Q: What does GW (G₀W₀@r2SCAN) give for CaZnO2 [Pnma, orthorhombic]?
A: The calculated bandgap energy is 4.30 eV.

Q: What does HSE give for Ba3Ta2O7 [I4/mmm, tetragonal]?
A: The calculated bandgap energy is 0.00 eV.

Task: estimate the r2SCAN+U+rVV10 result for NiTeO4 [Imma].
Answer: calculated bandgap energy 1.44 eV

Q: What does HSE give for Th3Bi4 [I-43d, cubic]?
A: The calculated bandgap energy is 0.26 eV.